At the rev-vdW-DF2 on r2SCAN+rVV10 geometries level, one C atom interacting with a free-standing 1H-WS2 monolayer containing one V_S on its top face (remark: r2SCAN+rVV10 missed the one such barrier measured; bonds of the sheet break open; partly strain, at r2SCAN+rVV10's lattice constant) shows an energy at the highest point of the path through the sheet, relative to an adatom on the pristine sheet of -0.26 eV.
According to B3LYP-D4/C-PCM, Sn-O bond breaking by H2O2(aq), without O-O scission, in SnO2 modeled as a Sn(OH)2F-OSn(OH)3 cluster (pathway with the entering group first bound to the metal, at 1 M etchant with 3 more explicit waters) (remark: this method missed its lab check; the metal has fewer neighbors than in many solids, so may react far more easily than its film; the metal may hold too few waters; ωB97M-V's barriers on metals are below measured ones; forms with a further bridge, which can be much lower, were left out) has a rise in G at 25 °C evaluated between the same two points as the ωB97M-V barrier of 44.1 kJ/mol.